Simulation summary

With r²SCAN+rVV10, we obtain for tetragonal Mo3As5Te2 [I4/mmm, #139] a net moment of 0.0 μB per atom.

Calculations on orthorhombic PdRhSe2S2 [Pca21, #29] with DFT (r2SCAN) yield a net moment of 0.0 μB per atom.

Calculations on AgScCl4 [Cmmm] with DFT (r2SCAN) yield a net moment of 0.0 μB per atom.

With DFT (r2SCAN), we obtain for tetragonal Hf5Bi2H4 (hafnium bismuth hydride) [I4/mmm, #139] a net moment of 0.0 μB per atom.